Calculated properties

AlYS₃ in C2/c, #15 by HSE06 -> computed smallest direct gap 3.71 eV, computed band-gap energy (incl. SOC) 3.35 eV